## AuK$_{2}$Cs$_{3}$Sb$_{2}$ (space group R-3m, no. 166)
r2SCAN+rVV10 results
mean Bader basin volume (Cs): 39.7 Å³
mean Bader basin volume (K): 24.4 Å³
mean Bader basin volume (Au): 34.5 Å³
mean Bader basin volume (Sb): 58.9 Å³

## SnInAg$_{2}$S$_{4}$ (space group Pmn2$_{1}$, no. 31)
r2SCAN+rVV10 results
states at the Fermi level: 0.19 per eV per atom

## Ga$_{4}$AgSr$_{2}$Ge$_{3}$ (space group P-4m2, no. 115)
r²SCAN results
reflectance (450 nm): 56 %
reflectance (550 nm): 59 %
reflectance (633 nm): 64 %
reflectance (650 nm): 64 %

## GaAgP$_{2}$O$_{7}$ (space group P2$_{1}$/c, no. 14)
r²SCAN results
electron density of states mass: 0.50 m_e
effective density of conduction states at 300 K: 8.9e+18 per cm³
distance to the next conduction band: 1.16 eV
hole mass: 18 m_e
hole density of states mass: 15 m_e
effective density of valence states at 300 K: 1.4e+21 per cm³

## (N2H6)Cl2 (space group Pa-3)
r2SCAN+rVV10 results
electrons per atom (filled shells, N 2p): 3.7
band centre from the valence band top (filled shells, N 2p): -7.64 eV
electrons per atom (filled shells, H 1s): 0.4
band centre from the valence band top (filled shells, H 1s): -7.15 eV
electrons per atom (filled shells, Cl 3p): 5.7
band centre from the valence band top (filled shells, Cl 3p): -0.65 eV

## Ag$_{2}$La$_{6}$CN (space group P2$_{1}$/c, no. 14)
r²SCAN results
mean Bader basin volume (La): 26.0 Å³
mean Bader basin volume (Ag): 38.5 Å³
mean Bader basin volume (C): 18.7 Å³
mean Bader basin volume (N): 16.4 Å³

## Bi$_{2}$Ni$_{2}$ZrMg (space group I-42d, no. 122)
r2SCAN shifted to the HSE06 gap results
refractive index at 589 nm (across c): 4.69
refractive index at 589 nm (along c): 4.22

## Mg14NiCrO16 (space group P4/mmm)
r2SCAN+U results
states at the Fermi level: 0.029 per eV per atom

## TiNpCdO$_{6}$ (space group P-31c, no. 163)
r2SCAN+U results
electrons per atom (filled shells, Ti 3d): 1.9
band centre from the valence band top (filled shells, Ti 3d): -2.97 eV
electrons per atom (filled shells, O 2p): 4.7
band centre from the valence band top (filled shells, O 2p): -2.33 eV

## Al$_{2}$Rh$_{2}$La (space group I4/mmm, no. 139)
r²SCAN results
electrons per atom (filled shells, Al 3p): 1.9
band centre from the Fermi level (filled shells, Al 3p): -3.54 eV

## C$_{12}$H$_{24}$S$_{4}$ (space group P2$_{1}$, no. 4)
r2SCAN+SOC results
valence spin splitting: 1 meV
conduction spin splitting: 0.00 meV

## Au$_{4}$Pd$_{3}$Sc (space group Immm, no. 71)
r²SCAN results
theoretical band gap with spin-orbit coupling: 0.00 eV

## Ga$_{2}$Ca$_{6}$NF (space group Fm-3m, no. 225)
r²SCAN results
unscreened plasma energy of free electrons: 3.60 eV
lowest plasmon: 1.24 eV
width of clear window above plasmon: 0.00 eV
sunlight absorbed by an opaque piece: 61 %
daylight through a 10 nm film: 51 %
mean interband ε2 from 800 to 2500 nm: 1.6

## Ru$_{4}$Ta$_{3}$Mg (space group Pmmm, no. 47)
r²SCAN results
colour CIELAB (L*): 78
colour CIELAB (a*): 2
colour CIELAB (b*): -3
colour CIELAB (C*): 3

## Rh$_{2}$Mg$_{3}$Sr$_{2}$ (space group C2/m, no. 12)
r²SCAN results
volume: 24.1 Å³ per atom

## ZnAu$_{3}$Mg$_{5}$ (space group P6$_{3}$/mcm, no. 193)
r²SCAN results
interband ε2 (3 eV): 5.1
interband ε2 (5 eV): 3.0

## Tl$_{2}$H$_{2}$S (space group C2/m, no. 12)
r2SCAN+rVV10 results
mean Bader basin volume (Tl): 37.0 Å³
mean Bader basin volume (H): 10.5 Å³
mean Bader basin volume (S): 26.4 Å³

## RhPSe (space group Pbca, no. 61)
r2SCAN shifted to the HSE06 gap results
theoretical onset above band gap: 0.39 eV
onset of direct absorption at 10 per μm: 2.05 eV
direct absorption at 589 nm: 14 per μm
efficiency of an ideal solar cell 0.5 μm thick by direct absorption: 19.2 %

## Al$_{4}$Co$_{2}$HfSc (space group Amm2, no. 38)
r²SCAN results
interband ε2 (0.5 eV): 50
interband ε2 (0.75 eV): 34
interband ε2 (1 eV): 26
interband ε2 (1.25 eV): 27
interband ε2 (1.5 eV): 25
interband ε2 (2 eV): 20

## Ni$_{9}$Mn$_{2}$As (space group P4/mmm, no. 123)
r2SCAN+SOC results
spin magnetisation: 1.07 T

## Pt$_{6}$Sr$_{2}$GeSi (space group C2/m, no. 12)
r²SCAN results
nearest neighbours (Pt–Si): 2.41 Å
nearest neighbours (Pt–Ge): 2.48 Å
nearest neighbours (Sr–Pt): 3.10 Å

## VSiO$_{9}$P$_{2}$ (space group P4/ncc, no. 130)
r2SCAN+U shifted to the HSE06 gap results
onset of direct absorption at 1 per μm: 5.55 eV
theoretical onset above band gap: 1.26 eV
onset of direct absorption at 10 per μm: 6.51 eV
direct absorption at 589 nm: 0.00 per μm
efficiency of an ideal solar cell 0.5 μm thick by direct absorption: 0.0 %

## ZrY$_{3}$ (space group P-6m2, no. 187)
r²SCAN results
largest spin moment within a sphere: 0.34 μB

## ZnPtRhHf (space group F-43m, no. 216)
r²SCAN results
interband ε2 (0.5 eV): 16
interband ε2 (0.75 eV): 14
interband ε2 (1 eV): 26
interband ε2 (1.25 eV): 27
interband ε2 (1.5 eV): 15
interband ε2 (2 eV): 8.3

## Pd$_{2}$Y$_{2}$O$_{5}$ (space group P4$_{2}$/m, no. 84)
HSE06 results
theoretical band gap: 2.99 eV

## Al$_{2}$Ag$_{5}$ (space group P-1, no. 2)
r²SCAN results
plasma frequency: 7.44 eV
rms Fermi velocity: 11.8 ×10⁵ m/s
resistivity times mean free path: 10.9 ×10⁻¹⁶ Ω m²
lowest plasma frequency: 7.27 eV
highest plasma frequency: 7.71 eV
resistivity times mean free path along best axis: 10.2 ×10⁻¹⁶ Ω m²

## Pd$_{3}$Ca$_{2}$Li (space group R-3m, no. 166)
r²SCAN results
nearest neighbours (Li–Pd): 2.62 Å
nearest neighbours (Ca–Pd): 3.03 Å

## Zr4IrZn3 (space group Pmmm)
r²SCAN results
interband ε2 (0.5 eV): 33
interband ε2 (0.75 eV): 44
interband ε2 (1 eV): 42
interband ε2 (1.25 eV): 34
interband ε2 (1.5 eV): 30
interband ε2 (2 eV): 25

## InNaRb$_{2}$F$_{6}$ (space group Fm-3m, no. 225)
r²SCAN results
formation energy: -3.02 eV per atom

## Cd$_{2}$LiNaCl$_{6}$ (space group R3, no. 146)
r²SCAN results
electron density of states mass: 0.45 m_e
effective density of conduction states at 300 K: 7.6e+18 per cm³
distance to the next conduction band: 2.80 eV
hole mass: 4.5 m_e
hole density of states mass: 17 m_e
effective density of valence states at 300 K: 1.7e+21 per cm³

## GaCu$_{6}$Sc$_{12}$ (space group Im-3, no. 204)
r²SCAN results
electrons outside the atoms per formula unit: 1.04

## CrAgF$_{5}$ (space group C2/m, no. 12)
r2SCAN+U results
mean electron effective mass: 1.90 electron masses